First-principles data

LC-ωPBE-D3(BJ)/SMD//B3LYP-D4 run on the aqueous cleavage of the In-O bond of In(OH)2(H2O)-OSn(OH)3 (a cluster model of an oxide of In, Ga, Zn or Sn, such as IGZO or ITO) by OH⁻, 3 further explicit waters, etchant at 1 mol/L, hydrolysis (remark: this method missed its lab check; the metal has fewer neighbors than in many solids, so may react far more easily than its film; the metal may hold too few waters; ωB97M-V's barriers on metals are below measured ones; forms with a further bridge, which can be much lower, were left out) finished: maximum Gibbs energy rise from the reactants or any minimum to a later transition state at 25 °C = 37.8 kJ/mol, log₁₀(k_TST/s⁻¹) per bond (25 °C, [etchant] = 1 M) = 6.2